Al4Ni2CoIr (space group R-3m), neutral V_Ir, 32-atom simulation cell; GGA-PBEsol; density of states within about 0.4 eV of the Fermi energy: 0.491 states/eV per atom; spin polarization ratio near the Fermi energy: -5.72 %; total magnetization of the cell: 2.22 μB; largest single-site spin moment (m_max): 0.468 μB
Hf8C2N3 (space group C2/m), neutral V_Hf (next to 2 C and 2 N), 26-atom simulation cell; optPBE-vdW; density of states within about 0.4 eV of the Fermi energy: 0.488 states/eV per atom
La8Ge3AsTe4 (space group R-3m), neutral V_Ge, 32-atom simulation cell; HSE; density of states within about 0.4 eV of the Fermi energy: 0.306 states/eV per atom
InAg3La3 (space group P-1); GGA-PBEsol (remark: doubtful: it relaxed to a cell whose proportions differ from the given one's by over 8%); density of states within about 0.4 eV of the Fermi energy: 1.091 states/eV per atom; G_Hill: 9.04 GPa; E_Hill: 25.75 GPa; polycrystalline Poisson's ratio ν (Hill average): 0.425; polycrystalline longitudinal elastic wave velocity vl: 3.019 km/s; vt (polycrystal): 1.091 km/s
BiSb2GaTe6 (space group P1), As substituting for Te (site 2 of 6), 1 in 18; BEEF-vdW (remark: doubtful: the cells may differ in a second way, such as a distortion that only some of them made, so their differences needn't come from the stated change); density of states within about 0.4 eV of the Fermi energy: 0.339 states/eV per atom
GaNiFeMn (space group F-43m); GGA-PBEsol; density of states within about 0.4 eV of the Fermi energy: 0.738 states/eV per atom; spin polarization ratio near the Fermi energy: 54.57 %; largest single-site spin moment (m_max): 2.722 μB
VHfS2Se2 (space group Cm), neutral v_Se (next to 1 Hf and 2 V), 36-atom simulation cell; rVV10; density of states within about 0.4 eV of the Fermi energy: 0.422 states/eV per atom; spin polarization ratio near the Fermi energy: 76.16 %; total magnetization of the cell: 8 μB; largest single-site spin moment (m_max): 1.536 μB
Al4AuPt (space group P4/mmm), neutral V_Au, 24-atom simulation cell; LDA; density of states within about 0.4 eV of the Fermi energy: 0.395 states/eV per atom
AlAgY (space group P-6m2), neutral Y_Ag, 36-atom simulation cell; AM05; density of states within about 0.4 eV of the Fermi energy: 0.653 states/eV per atom
GaNi4Zr (space group F-43m), Cd_Ga, 1 of 4 replaced; r²SCAN; density of states within about 0.4 eV of the Fermi energy: 0.770 states/eV per atom
MgRh2 (space group P63/mmc); r2SCAN+rVV10; density of states within about 0.4 eV of the Fermi energy: 0.735 states/eV per atom
BaRu2BP (space group I4mm), neutral O interstitial, 25-atom cell; N12; density of states within about 0.4 eV of the Fermi energy: 0.308 states/eV per atom
Y4CNSe2 (space group P2/m); r²SCAN; density of states within about 0.4 eV of the Fermi energy: 0.247 states/eV per atom
Ni4PtFe3 (space group I4/mmm), neutral V_Fe (next to 2 Fe, 8 Ni and 2 Pt), 32-atom simulation cell; GGA-PBEsol; density of states within about 0.4 eV of the Fermi energy: 0.837 states/eV per atom; spin polarization ratio near the Fermi energy: -48.89 %; total magnetization of the cell: 42.76 μB; largest single-site spin moment (m_max): 2.916 μB
Bi3Sb2S (space group C2/m); SOGGA; density of states within about 0.4 eV of the Fermi energy: 0.435 states/eV per atom
Pt9Sc2Y (space group P4/mmm), neutral V_Sc, 24-atom simulation cell; r²SCAN; density of states within about 0.4 eV of the Fermi energy: 0.745 states/eV per atom